r2SCAN+rVV10 gives initially clean m-WO3(001) with substitutional S_O at an areal density of 5.5 nm⁻² (1.08 nm² slab cell) (remark: from a provisional projection) an arithmetic mean of the S-W ICOHP over added S atoms bonded to 1 W of -8.46 eV and an ICOBI_avg (S–W) for added S with 1 S–W bonds of 2.00.